Computed values

Formula; Symmetry; Case; Method; Remark; Substitution energy [eV]
CsLiHgSe2; Cmme, no. 67; substitutional In impurity at the Hg site, 1 in 6; vdW-DF3-opt2; doubtful: it includes the strain energy of another functional's geometry; 0.87
Ga5As3Te3; Pmm2; Cd substituting for Ga (next to 3 As and 1 Te), 1 in 15; r2SCAN; -; 0.41
PtPdSi; Pm, no. 6; substitutional Cu impurity at the Pt site (site 1 of 3), 1 in 12; r2SCAN; -; 1.02
HfZr2S6; R-3, no. 148; substitutional Nb impurity at the Hf site, 1 in 4; LDA; doubtful: it includes the strain energy of another functional's geometry; 2.05
CdIn4Sb4S; Cm, no. 8; substitutional Te impurity at the Sb site (site 4 of 4), 1 in 12; PET-OMAD-S (machine-learned potential); -; -0.56
ordered SrPd2P0.5Sb1.5; P-4m2, no. 115; substitutional Cd impurity at the Sb site (4-fold site), 1 in 12; r2SCAN; -; 0.61
Hf3Zr3CN5; Pmm2, no. 25; substitutional As impurity at the N site (site 3 of 5), 1 in 10; WC; doubtful: it includes the strain energy of another functional's geometry; 5.14
trirutile MgBi2O6; -; substitutional Ag impurity at the Bi site, 1 in 8; r2SCAN+rVV10; -; 5.41
Ta3W4Mo; P4/mmm; Nb substituting for Ta (site 2 of 2), 1 in 12; r2SCAN+SOC; doubtful: it includes the strain energy of another functional's geometry; 0.17
Sr2Ni3AuSb4; C222, no. 21; substitutional Si impurity at the Sb site (site 1 of 3), 1 in 12; MS-B86bl; doubtful: it includes the strain energy of another functional's geometry; 0.40
NbRh; P4/mmm; Ag substituting for Rh, 1 in 16; PET-OMat-S (machine-learned potential); -; 1.39
ScInF4; P-1, no. 2; substitutional Ga impurity at the Sc site, 1 in 6; HSE06; -; 5.55
NiAs-type titanium(II) selenide; P63/mmc, no. 194; substitutional Ga impurity at the Ti site, 1 in 18; r2SCAN+SOC; doubtful: it includes the strain energy of another functional's geometry; 2.80
Cd4HgSeTe4; P1; Zn substituting for Cd (site 4 of 4), 1 in 12; PBEsol; -; -0.03
La3Ga3Al8; Immm, no. 71; substitutional Sn impurity at the Ga site (10-fold site), 1 in 9; PBEsol; -; 0.36
Al6P3AsSb2; P3m1, no. 156; substitutional Ge impurity at the Al site (site 4 of 6), 1 in 18; PBEsol; doubtful; 1.05